Calculated properties

| Formula | Space group | Method | Volume [Å³ per atom] |
|---|---|---|---|
| ScIr3H | Pm-3m | r2SCAN meta-GGA | 12.5 |
| NiGeO3 | C2/c | r2SCAN+U | 10.7 |